{"formula": "YSc2InN4", "sg": "No. 119", "case": "(100) surface plane, 6.9 Å thick film", "xc": "DFT (PBEsol)", "surface energy [J m-2]": 1.08}
{"formula": "ZrTiNbN3", "sg": "No. 44", "case": "(010) surface plane, 8.9 Å thick film", "xc": "DFT (PBE)", "surface energy [J m-2]": 1.29}
{"formula": "CoPtGeSi", "sg": "No. 31", "case": "(100) surface plane, 7.0 Å thick film", "xc": "optB86b-vdW", "remark": "doubtful: it includes the strain energy of another functional's geometry", "surface energy [J m-2]": 2.01}
{"formula": "NiSi", "sg": "No. 59", "case": "(001) surface plane, 9.4 Å thick film", "xc": "DFT (PBE)", "remark": "doubtful: it includes the strain energy of another functional's geometry", "surface energy [J m-2]": 1.85}
{"formula": "D023 ZrAl3", "case": "(100) surface plane, 10.0 Å thick film", "xc": "r2SCAN meta-GGA", "remark": "doubtful: it includes the strain energy of another functional's geometry", "surface energy [J m-2]": 1.81}
{"formula": "TaP", "sg": "No. 109", "case": "(110) surface plane, 8.2 Å thick film", "xc": "DFT (PBEsol)", "surface energy [J m-2]": 2.62}
{"formula": "ScNbB2", "sg": "Pmn21", "case": "(100) surface, 7.9 Å film", "xc": "MACE-MPA-0 (machine-learned potential)", "surface energy [J m-2]": 2.33}
{"formula": "MoGeSi", "sg": "No. 107", "case": "(110) surface plane, 11.5 Å thick film", "xc": "optB88-vdW", "remark": "doubtful: it includes the strain energy of another functional's geometry", "surface energy [J m-2]": 1.98}
{"formula": "AuInSn", "sg": "R-3m", "case": "(11-20) surface, 9.3 Å film", "xc": "DFT (PBE)", "remark": "doubtful: it includes the strain energy of another functional's geometry", "surface energy [J m-2]": 0.45}
{"formula": "Na2CoGaO4", "sg": "No. 12", "case": "(010) surface plane, 4.4 Å thick film", "xc": "DFT (PBEsol)", "surface energy [J m-2]": 1.50}
{"formula": "TiMoN", "sg": "No. 74", "case": "(110) surface plane, 4.5 Å thick film", "xc": "DFT-LDA", "remark": "doubtful: it includes the strain energy of another functional's geometry", "surface energy [J m-2]": 3.26}
{"formula": "rock salt ScS", "case": "(001) surface plane, 12.9 Å thick film", "xc": "DFT (PBE)", "remark": "doubtful: it includes the strain energy of another functional's geometry", "surface energy [J m-2]": 0.39}
{"formula": "CdSb", "sg": "Pbca", "case": "(010) surface, 12.2 Å film", "xc": "r2SCAN meta-GGA", "remark": "doubtful: it includes the strain energy of another functional's geometry", "surface energy [J m-2]": 0.40}
{"formula": "Al2CS", "sg": "No. 160", "case": "(11-20) surface plane, 13.8 Å thick film", "xc": "PBE+D2", "remark": "doubtful: it includes the strain energy of another functional's geometry", "surface energy [J m-2]": 1.40}
{"formula": "TiNbO4", "sg": "Cmmm", "case": "(100) surface, 13.4 Å film", "xc": "DFT (PBE)", "surface energy [J m-2]": 0.54}
{"formula": "SnGeO4", "sg": "No. 65", "case": "(010) surface plane, 6.6 Å thick film", "xc": "DFT (PBE)", "surface energy [J m-2]": 0.79}
{"formula": "MgZnO2", "sg": "No. 166", "case": "(11-20) surface plane, 7.4 Å thick film", "xc": "rigid-ion Morse (force field)", "surface energy [J m-2]": 1.98}
{"formula": "HfZrCN", "sg": "No. 11", "case": "(010) surface plane, 9.7 Å thick film", "xc": "SevenNet-0 (machine-learned potential)", "surface energy [J m-2]": 2.53}
{"formula": "MoPb2", "sg": "No. 181", "case": "(0001) surface plane, 10.1 Å thick film", "xc": "EAM (force field)", "surface energy [J m-2]": -0.29}
{"formula": "TaNb2HfC3", "sg": "No. 160", "case": "(11-20) surface plane, 4.8 Å thick film", "xc": "PET-OMAD-S (machine-learned potential)", "surface energy [J m-2]": 3.14}
{"formula": "K", "sg": "Im-3m", "case": "(001) surface, 7.8 Å film", "xc": "r2SCAN meta-GGA", "surface energy [J m-2]": 0.12, "observed": "K (bcc, Im-3m): mean surface energy 0.149 J/m²"}
{"formula": "SiC", "sg": "No. 194", "case": "(10-10) surface plane, 12.4 Å thick film", "xc": "PET-OMat-S (machine-learned potential)", "surface energy [J m-2]": 2.62, "observed": "SiC (hexagonal, P63mc): mean surface energy 3 J/m²"}
{"formula": "GaAlAs2", "sg": "No. 31", "case": "(110) surface plane, 10.8 Å thick film", "xc": "DFT (PBEsol)", "surface energy [J m-2]": 1.06}
{"formula": "BaCdPF", "sg": "No. 129", "case": "(100) surface plane, 13.1 Å thick film", "xc": "PBE+D3(BJ)", "remark": "doubtful: it includes the strain energy of another functional's geometry", "surface energy [J m-2]": 0.87}